{"compound": "GaAlP2", "space_group": "I-42d", "method": "DFT (r2SCAN)", "mean atomic volume [Å^3/atom]": 20.4}
{"compound": "β-FeSi2", "system": "(101) surface plane, no spin", "method": "DFT (r2SCAN)", "surface energy γ [J m-2]": 1.95}
{"compound": "GdFePd6", "space_group": "Fm-3m", "method": "DFT (PBEsol)", "electrical resistivity due to phonon scattering at 300 K along the least resistive direction [μΩ cm]": 12.10}
{"compound": "Cs2Cu2In2Te5", "space_group": "I-4", "method": "r2SCAN+rVV10", "enthalpy of formation [eV per atom]": -0.59}